Simulation summary

At the r2SCAN level, the (110) surface of Fe9Co2Cu (space group P4/mmm) shows a surface energy of 2.47 J/m².

According to r2SCAN, the (001) facet of dimolybdenum nitride (space group Cmcm) has a surface energy of 2.64 J/m².

At the r2SCAN level, the (202̄1) facet of SrZn₂F₆ (space group P3̄1m) shows a surface energy of 0.61 J/m².

According to r2SCAN, the (103) surface of Ta5Zn (space group P4/mmm) has a surface energy of 2.49 J/m².

At the PBEsol level, the (112̄1) facet of ScCo₃B₂ (space group P6/mmm) (spin-restricted) shows a surface energy of 2.82 J/m².

At the r2SCAN level, the (110) facet of TaSi₄N₇ (space group F4̄3m) (remark: may be polar) shows a surface energy of 2.80 J/m².

According to r²SCAN+rVV10, the (110) surface of Zn5In2Sn5N12 (space group Pc) has a surface energy of 1.72 J/m².

According to r2SCAN, the (112̄0) facet of Mg₂Ni₃Pt (space group P6₃/mmc) has a surface energy of 1.74 J/m².

At the r²SCAN+rVV10 level, the (031) facet of Cs₂PdTe₂ (space group Immm) shows a surface energy of 0.42 J/m².

At the r²SCAN+rVV10 level, the (010) facet of LiGdHg₇Zn₇Se₈S₈ (space group Cm) (remark: perhaps lowered by a distortion) shows a surface energy of 0.56 J/m².

According to r²SCAN+rVV10, the (001) facet of KHTe₂O₆F₂ (space group P1̄) has a surface energy of 0.32 J/m².

According to r2SCAN, the (001) facet of TaNi₂Ir (space group Cmcm) (spin-restricted) has a surface energy of 2.47 J/m².

According to r²SCAN+rVV10, the (001) facet of Sn₉Te₁₀ (space group P4/mmm) has a surface energy of 0.26 J/m².

At the r2SCAN level, the (041) facet of CuBeAlSiPN₅ (space group C222₁) (remark: may be polar) shows a surface energy of 2.33 J/m².

According to r2SCAN, the (112̄6) facet of CaSi(BO₃)₂ (space group R3̄) has a surface energy of 0.92 J/m².

At the r²SCAN+rVV10 level, the (100) surface of MgInAlTe4 (space group I-4) shows a surface energy of 0.56 J/m².

At the r²SCAN+rVV10 level, the (211̄) facet of Li₂Ag₈Pb₅Mg₅S₂₀ (space group C2) (remark: may be polar) shows a surface energy of 0.55 J/m².

At the r²SCAN+rVV10 level, the (001) surface of CaHf2SnS6 (space group C2/m) shows a surface energy of 0.23 J/m².

At the r²SCAN+rVV10 level, the (111) surface of Ba2ZnSe3 (space group Pnma) shows a surface energy of 0.64 J/m².

At the r2SCAN level, the (202̄1) facet of MoBe₂ (space group P6₃/mmc) shows a surface energy of 3.26 J/m².

At the r2SCAN level, the (010) facet of Ru₇Nb₉O₃₂ (space group Fmm2) shows a surface energy of 1.15 J/m².

According to r2SCAN, the (11-2) surface of Co19Si8B4 (space group C2) has a surface energy of 2.31 J/m².

At the r2SCAN level, the (101) facet of Be₁₁NiSe₁₂ (space group Fdd2) shows a surface energy of 0.35 J/m².

At the r2SCAN level, the (130) facet of Li₂HgZnGa₂S₆ (space group C2) shows a surface energy of 0.45 J/m².